Calculated properties

formula & system & theory & remark & C_Q (e²qQ/h) of ¹⁷O [MHz] & η (EFG) \\
\hline
amorphous InGaZnO4 (cooled at 270 K/ps) & O atom (bonded to 3 In and 1 Ga; to 2 In and 1 Ga without the defect; 3.25 Å from the defect) at an O vacancy (charge +2; the missing O was bonded to 2 In and 1 Ga; nearest metals In at 2.6 Å, In at 2.6 Å, Zn at 2.8 Å, In at 2.9 Å and Ga at 3.1 Å) & DFT (r2SCAN) & such values missed their lab check; a learned potential made the glass & 4.18 & 0.69 \\